MACE-MPA-0+D3(BJ) (machine-learned potential) gives ZrSe2 (P-3m1) (uniaxially strained by -2% along [1-100]) an E_strained − E_unstrained of 3.236 meV/atom and a uniaxial stress (+ tensile, − compressive) of -2.134 GPa.
GGA-PBE gives Mg2CaSb2 (P-3m1) (+2.4% [1-100] uniaxial strain, lateral dimensions fixed) (remark: without LO-TO splitting) a highest Γ-point phonon frequency of 236 1/cm.
MACE-MPA-0 (machine-learned potential) predicts that Ge2CTe6 (C222) has a formation enthalpy of 0.45 eV atom⁻¹.
GGA-PBE predicts that CdSnSeTe (Pm) (with the lattice vectors of SnGeSeTe) (remark: doubtful) has a near-Fermi-level density of states (DOS, window half-width ≈ 0.2 eV) of 0.203 states/eV per atom and an average Fermi velocity of 5.948 10⁵ m/s.
r²SCAN gives Mo2NbZrN4 (P2/m) a near-Fermi-level density of states (DOS, window half-width ≈ 0.2 eV) of 0.311 states/eV per atom.
PET-OMat-S (machine-learned potential) predicts that a sheet of BiHfCl (remark: without LO-TO splitting) has a highest Γ-point phonon frequency of 257 1/cm.
PBE+U gives Ga7CoPrEu (P4mm) a formation enthalpy of -0.44 eV atom⁻¹.
PBE+D3(BJ) predicts that MgCaCl4 (C2/m) has a formation enthalpy of -2.26 eV atom⁻¹.
DFT-LDA predicts that Mn2TlS2 (I4/mmm) has an atomic volume of 16.8 Å^3/atom.
When SiO2 (P3121) is measured, the static permittivity is 4.5 (quartz, at 1.8 GHz). r²SCAN predicts that SiO2 (P3121) has a static k value of 4.5.
r²SCAN predicts that Co8Nb3Ta (P-4m2) ((001) biaxial strain, ε = -3%) has a near-Fermi-level density of states (DOS, window half-width ≈ 0.4 eV) of 1.286 states/eV per atom.
PW91 gives CdAs2 (I4122) ((001) biaxial strain, ε_∥ = +3%, ε_⊥ = 0) (remark: without LO-TO splitting) a highest Γ-point phonon frequency of 245 1/cm.
GGA-PBEsol gives WCrN2 (P-3m1) (remark: doubtful) a formation enthalpy of -0.78 eV atom⁻¹.
vdW-DF2 gives AlInO3 (R3m) a bulk modulus B of 157 GPa.
GGA-PBE predicts that Co4V2TiZrSi4 (Pm) ((001) biaxial strain, ε = -2%) has a near-Fermi-level density of states (DOS, window half-width ≈ 0.4 eV) of 0.804 states/eV per atom, an E_strained − E_unstrained of 11.24 meV/atom and a direction-averaged in-plane stress σ_ip (positive for tension) of -7.022 GPa.
r²SCAN gives Zr3HfSe8 (Cmmm) a ρ_calc of 6.368 g/cm3, an average distance from each atom to its closest neighbor of 2.800 Å, a b lattice parameter of 13.20 Å and a mean distance between the selenium site and the 4 closest atoms of 2.847 Å.
BLYP gives Ti2MnO4 spinel a near-Fermi-level density of states (DOS, window half-width ≈ 0.4 eV) of 0.555 states/eV per atom, a spin polarisation of the electronic states near the Fermi level of -38.98 % and a largest local magnetic moment (spin contribution) of 4.050 Bohr magnetons.
r²SCAN+rVV10 predicts that SnWS3Se (P3m1) ((0001) biaxial strain, ε_∥ = +2%, ε_⊥ = 0) has a near-Fermi-level density of states (DOS, window half-width ≈ 0.2 eV) of 0.221 states/eV per atom.
GGA-PBEsol predicts that CoRuTa2 (P4/mmm) (remark: not the ground state) has a near-Fermi-level density of states (DOS, window half-width ≈ 0.2 eV) of 1.099 states/eV per atom, an average Fermi velocity of 2.811 10⁵ m/s, a spin polarisation of the electronic states near the Fermi level of -10.84 % and a largest local magnetic moment (spin contribution) of 1.043 Bohr magnetons.
In the lab, BaSnO3 (Pm-3m) shows a band gap of 2.99 eV (cubic perovskite, single crystal, 297 K, indirect, optical transmission). HSE06@PBE predicts that cubic BaSnO3 (Pm-3m) has a theoretical E_gap of 2.50 eV.
DFT-LDA predicts that NbWC2 (Pmm2) (remark: doubtful: it includes the strain energy of another functional's geometry) has a formation enthalpy of -0.24 eV atom⁻¹.
GGA-PBEsol predicts that a sheet of RhO2 (with the lattice vectors of PtO2) has an E_vac − E_F of 6.89 eV.
PET-OMAD-S (machine-learned potential) predicts that Al2GaIn3Sb6 (P3m1) has a single-crystal elastic constant C44 of 20.44 GPa, a Poisson's ratio (Voigt–Reuss–Hill average) of 0.286, a theoretical Vickers hardness (H_v, empirical model) of 3.424 GPa, a v_L (polycrystal) of 3.801 km s⁻¹, an aggregate shear-wave velocity V_S of 2.082 km s⁻¹ and a Debye temperature derived from elastic moduli of 218.3 K.
HSE06@PBE gives Lu2MgO4 (I4/mmm) (pressurized to 6 GPa) a theoretical direct band gap of 5.498 eV.